compound, case, theory, remark, result
reaction Al(acac)(CH3)* → Al(acac)* + CH3* on Al/Ni-terminated NiAl(110), acac: acetylacetonate, harmonic transition-state theory on RPBE//rev-vdW-DF2, -, "lg(k_fwd/s⁻¹) at 200 °C 2.1; lg(k_fwd/s⁻¹) at 300 °C 3.8; lg(k_fwd/s⁻¹) at 400 °C 5.1; log₁₀(k_−1/s⁻¹), reverse step, per site with θ = 1 for each reacting adsorbate, T = 300 °C 8.8"
Rh(111) with a terrace F density of 4.0 per nm², "etch step *RhF2 + *F → RhF3(g) (the Rh is an adatom, and takes F from the terrace), surface unit cell of 0.99 nm²", r2SCAN+rVV10, its electronic state is in doubt; r2SCAN+rVV10's magnetism here may be an artefact, change in zero-point energy from initial state to transition state -0.01 eV
"InGaZnO4 (amorphous, bare surface)", "O atom (bonded to O, In and Zn of the surface) of adsorbed atomic O, coverage = 0.86/nm2", PBEsol ΔSCF on r2SCAN+rVV10 geometries, "not checked against measurements; one small patch, and a learned potential made the glass; a bond of the surface opens; less sure, as electrons probably drifted into a level that the hole pulls down", O 1s binding energy shift relative to O bonded to 2 H in gas-phase H2O -1.86 eV
polar orthorhombic (Pca21) ZrO2 with Lu on 3.12% of the cation sites and Ta on 3.12% of the cation sites, "stress-free, one quasi-random Zr30LuTaO64 cell", DFT-PBEsol, not checked against measurements, mean optical dielectric constant 5.52